compound; symmetry; system; functional; remark; net spin on the atom (in its Voronoi cell) [electrons]
cubic Y2O3; #206; Ge incorporated on the Y sublattice, charge 0, spin 1/2, on the Y site with 6 O at a mean 2.28 Å, about C3 symmetry, nucleus: Y with 6 O at 2.26 to 2.31 Å, 5.17 Å from the atom with the most spin, mean of 3 alike; PBEsol on HSE06 geometries; this charge is never the stable one; 0.001
hafnon (HfSiO4); -; Si on the Hf site next to P incorporated on the Si sublattice, charge 0, spin 1/2, about C1 symmetry, nucleus: P with 4 O at 1.50 to 1.57 Å, part of the defect, 3.39 Å from the atom with the most spin; r2SCAN on HSE06 geometries; -; 0.002
diamond cubic Si; Fd-3m; Sn on Si's site next to Te on Si's site, charge +1, spin 1/2, about C3v symmetry, nucleus: Si with 4 Si at 2.35 to 2.36 Å, 4.47 Å from the atom with the most spin, mean of 3 alike; DD-PBE0 on HSE06 geometries; probably depends on the cell's size; 0.002
4H-SiC; -; N at an interstitial site next to Cl incorporated on the C sublattice, 4H polytype, charge -1, spin 1/2, on the hexagonal site of C, about Cs symmetry, nucleus: C with 4 Si at 1.85 to 1.89 Å, 4.27 Å from the atom with the most spin, mean of 2 alike; r2SCAN on HSE06 geometries; -; 0.010